1. Ru(0001)-(2×2) with 0.25 ML of O in hcp sites, C atom (bonded to O and W, and to 3 Ru of the surface; one of 3 alike) of intact adsorbed W(CO)6, coverage 0.99 per nm²: r2SCAN ΔSCF on r2SCAN+rVV10 geometries (remark: its lab check passed, but had no case like this; at best metastable, as a reacted form is lower) core-level C 1s binding energy (from the Fermi level, calibrated to one measured line) 285.36 eV
2. surplus Cu atom in BPSG with three B and two P atoms per 14 Si atoms, charge +1, mean over cells: HSE06 on r2SCAN geometries (remark: not checked against measurements; the glass is a bond-switching model; a lower path may be missing) barrier to migrate 10 Å from its lowest site 1.76 eV
3. Mo(NtBu)2(NMe2)2 adsorbed on dried amorphous SiO2, with strained, exposed Si and 1.4 free OH per nm², coverage 0.34 per nm², intact: r2SCAN+rVV10 (remark: this method missed its lab check; one small patch, and a learned potential made the glass; the surface is metastable, as it has a lower form) adsorption energy (negative if bound) -3.35 eV
4. first transition state in the aqueous cleavage of the Si-Si bond of SiH(OSiH3)2-SiH3 (a cluster model of silicon's native oxide) by OH⁻, 3 further explicit waters, etchant at 1 mol/L, associative path; at this point: Si-O forms and H transfer: ωB97M-V/SMD//B3LYP-D4 Si-Si Wiberg bond order (bond to the leaving group) 0.93, intrinsic atomic orbital charge on the central Si 1.22 e, intrinsic atomic orbital charge on the leaving Si 0.33 e, Si-O Wiberg bond order (forming bond) 0.11
5. clean (110) surface of tungsten, reaction MoF6 → MoF5* + F* at a full inhibitor layer of bis(dimethylamino)dimethylsilane (bound by SiMe2(NMe2)2 → SiC4H12N* + C2H6N*; 1.3 per nm²), less one molecule per cell,, 1.48 nm² cell, gas at 10 Pa: transition-state theory on optB88-vdW//r2SCAN+rVV10 (remark: not checked against measurements; from a constrained structure, not a true saddle; with estimated vibrations) log10 of the net rate per site in s⁻¹, ignoring competing reactions (250 °C) 4.2, log10 of the net rate per site in s⁻¹, ignoring competing reactions (400 °C) 4.1, log10 of the net rate per site in s⁻¹, ignoring competing reactions (550 °C) 4.1
6. gaseous GeMe3(OMe)⁺, doublet, cation of: methoxytrimethylgermane: ωB97X-D3(BJ) Hirshfeld charge on the Ge atom 0.54 e, Hirshfeld charge on each methyl ligand 0.04 e, Hirshfeld charge on the methoxo ligand 0.37 e, Hirshfeld spin population on the Ge atom 0.01, Hirshfeld spin population on each methyl ligand 0.02, Hirshfeld spin population on the methoxo ligand 0.93
7. F-terminated α-Al2O3(0001) (15.3 F/nm²), reaction AlI* + F* + HI(g) → AlI2* + HF(g) at a top Al atom (originally bonded to 3 O and 3 F), 1.37 nm² cell: ωB97M-V//r2SCAN+rVV10 (remark: not checked against measurements) reaction energy of the ligand's uptake 1.90 eV
8. C-substituted Pca2₁ Hf0.5Zr0.5O2, 6.25% of cation sites, stress-free, one quasi-random Hf15Zr15C2O64 cell, uniform polarization reversal through the tetragonal structure: HSE06 on r2SCAN+rVV10 geometries (remark: not checked against measurements; the tetragonal structure is distorted) switching barrier 123.8 meV per formula unit
9. diamond cubic Si in Fd-3m, Zn_Si–O_i center, charge -1, spin 1/2, about Cs symmetry, nucleus: Si with 4 Si at 2.36 to 2.37 Å, 3.87 Å from the atom with the most spin, mean of 2 alike: r2SCAN on HSE06 geometries (remark: the isotropic part lacks core polarization) isotropic ²⁹Si hyperfine coupling a -23.6 MHz, axial ²⁹Si hyperfine coupling b (A∥ = a + 2b) -3.44 MHz
10. the gas-phase reaction GaH2(nPr) → GaH + C3H8: transition-state theory on ωB97M(2)//PBE0-D3(BJ) (remark: not checked against measurements) log10 of the high-pressure rate constant in s⁻¹ (200 °C) -13.5, log10 of the high-pressure rate constant in s⁻¹ (300 °C) -8.8, log10 of the high-pressure rate constant in s⁻¹ (400 °C) -5.6
11. clean C54-TiSi2(001), reaction Ru(tmm)(CO)3 → Ru(tmm)(CO)2* + CO* (Ru(tmm)(CO)3 = tricarbonyl(trimethylenemethane)ruthenium) at a full inhibitor layer of 3-hexyne (bound by hexyne → C6H9* + H*; 2.6 per nm²), 1.57 nm² cell: r2SCAN+rVV10 (remark: not checked against measurements; the slab has a lower form) reaction energy (from the separated reactants to the adsorbed products) 0.19 eV
12. the gas-phase dissociative electron attachment e⁻ + Zr(NH2)(NMe2)2 → Zr(NH2)(NMe2) + NMe2⁻: ωB97M-V//ωB97X-D3(BJ) (remark: not checked against measurements; a ground state's spin is unsure; spin-contaminated) thermochemical threshold energy at 0 K 3.47 eV
13. amorphous InGaZnO4 with a low mass density of 5.53 g cm⁻³, O atom (bonded to 2 In and 2 Zn; 2.81 Å from the defect) at an O vacancy (charge 0; the missing O was bonded to 2 In, 1 Ga and 1 Zn; nearest metals Ga at 1.4 Å, Zn at 1.6 Å, In at 2.5 Å, In at 2.9 Å and Ga at 3.1 Å): HSE06 on r2SCAN geometries (remark: such values missed their lab check; a learned potential made the glass) quadrupole coupling C_Q of ¹⁷O -2.34 MHz
14. wurtzite AlN with Sc on 27.1% of the cation sites, (0001) film at 0% biaxial strain, one quasi-random Al35Sc13N48 cell, single domain: PBEsol (remark: not checked against measurements) elastic constant C11 308 GPa, elastic constant C12 145 GPa, elastic constant C13 130 GPa, elastic constant C33 218 GPa, elastic constant C44 97 GPa
15. B_i at the Σ3(111)[1-10] STGB in bcc Mo, one B atom per 0.17 nm² of boundary, pulled along its normal at 0 K with the lateral lattice held, 30-site bicrystal 4.5 Å across at its narrowest with boundaries 14 Å apart, strain counted from the clean bicrystal's length: r2SCAN (remark: not fully relaxed) radius of the largest void, to the nearest nucleus (at 21% strain) 2.6 Å, largest lateral slip between neighbouring atoms (at 21% strain) 0.2 Å
16. β-Si3N4(0001) with 6.0 NH2 and 6.0 NH per nm², band of the rock of NH2 bonded to Si (one mode per cell) at the reacting site before the step N-HfCl3* + NH3 → N-HfCl2(NH2)* + HCl (earlier: HfCl4 binds at N-H and loses Cl as HCl), 1.5 nm² cell: r2SCAN+rVV10 (remark: such values missed their lab check in r2SCAN+rVV10; less sure, as it couples to atoms that were held) harmonic wavenumber 811 cm-1, harmonic wavenumber with D in place of H 690 cm-1
17. surface-hydroxylated m-ZrO2(-111) (4.5 OH_br/nm²), C atom (in C5H7O2; bonded to 3 H and C; one of 2 alike) of reacted acetylacetone (enol) (split into C5H7O2 (on Zr) and H (on O)), coverage 0.75 per nm²: HSE06 ΔSCF on r2SCAN+rVV10 geometries (remark: not checked against measurements; other products may be lower) core-level C 1s binding-energy shift (relative to C bonded to 3 H and C in gaseous Hacac, 1.49 Å from its heavy neighbour) -1.33 eV
18. a 3-atom Rh cluster on bare TiN(111), ending in Ti, lowest form found, unreacted with the surface: r2SCAN+rVV10 (remark: this method missed its lab check; the program warned about an electronic state; the slab's magnetism may be an artefact) binding energy per atom against isolated adatoms (positive if bound) 0.17 eV, energy to detach one atom as an isolated adatom 0.31 eV
19. bare Cu(111), intact adsorbed TaCl5, coverage 1.14 per nm²: r2SCAN on r2SCAN+rVV10 geometries work function with the adsorbate 5.30 eV
20. adsorbed CH2OH on Pt(111): rev-vdW-DF2 shortest bond from adsorbate C to surface Pt 2.09 Å, C-H bond length within the adsorbate 1.10 Å, C-O bond length within the adsorbate 1.38 Å, O-H bond length within the adsorbate 0.98 Å
21. fluorinated β-Ga2O3(010), with 11.6 F per nm², reaction GaBr* + F* + SiBr4(g) → GaBr2* + SiFBr3(g) at a top Ga atom (originally bonded to 3 F and 2 O), 1.37 nm² cell: HSE06-D3(BJ)//r2SCAN+rVV10 (remark: not checked against measurements; a state may be metastable; the surface is metastable, as it has a lower form) reaction energy of the ligand's uptake -0.62 eV
22. Ta2Si (tantalum silicide) in I4/mcm, C_i center: RPBE + defect scattering theory (remark: not checked against measurements; spin-orbit coupling would change it) residual resistivity in the dilute limit (averaged over directions) 37.8 μΩ cm per at.%
23. Mo-Al compound Mo3Al in Pm-3n, H bound to the Al vacancy, H next to 3 Mo: RPBE on rescaled r2SCAN geometries (remark: not checked against measurements) binding energy of interstitial H to the vacancy (positive if they attract, without zero-point energy) 0.88 eV, binding energy of interstitial H to the vacancy (positive if they attract, with zero-point energy from r2SCAN) 0.93 eV
24. amorphous multicomponent oxide with In, Ga and Zn cations in a mole ratio of 1:2:1, H atom (neighbours Ga at 1.66 Å (which has 3 O), In at 1.93 Å (4 O); nearest O at 2.51 and 2.70 Å) at an O vacancy holding one H (charge +1; as H on metal; the missing O was bonded to 1 In, 1 Ga and 1 Zn; nearest metals Ga at 1.8 Å, In at 2.1 Å, Zn at 2.5 Å, Ga at 2.8 Å and Zn at 3.4 Å): LAK on r2SCAN geometries (remark: such values missed their lab check, which had only other elements; a learned potential made the glass) quadrupole coupling C_Q of ²H 0.060 MHz, field-gradient asymmetry η 0.40